{"formula": "Cr2TaHfC4", "sg": "P2/m", "xc": "r2SCAN", "remark": "not the ground state", "net magnetic moment μ [μB per atom]": 0.55}